Calculated properties

crystal  functional  interface energy [J/m²]
TiSi2 on CdZnTe2(110)  DFT-r2SCAN  1.24
Rh/InAlAs2(110) Schottky contact  DFT-r2SCAN  0.0417
Ni on AlAs(001)  DFT-r2SCAN  0.914
V3Si/Ga2AsP(001) Schottky contact  DFT-r2SCAN  0.401
V/AlP(110) Schottky contact  DFT-r2SCAN  0.290
TaSi2/AlAs(001) Schottky contact  DFT-r2SCAN  1.83
AuAl2/GaP(001) Schottky contact  DFT-r2SCAN  1.02
Ti/CdZnTe2(001) Schottky contact  DFT-r2SCAN  0.135